compound	space group	theory	result
KAuBr₂	P6₃/mmc, no. 194	DFT-PBEsol	stiffness matrix element C33 21.02 GPa; stiffness matrix element C44 0.47 GPa; Poisson's ratio from the Hill-averaged bulk and shear moduli 0.434
La2Ga2Te3Se	Pm	DFT-PBEsol	aggregate compressional wave velocity V_P 3.979 km/s; transverse wave speed c_T in a polycrystalline solid 2.335 km/s; Debye temperature derived from elastic moduli 256.9 K
Ti₂V₃Pd	R-3m, no. 166	DFT (r2SCAN)	calculated bandgap energy 0.00 eV
ReNiPdSe₆	P312, no. 149	PBEsol+SOC	electronic density of states near the Fermi level (within about 0.2 eV) 0.751 states/eV per atom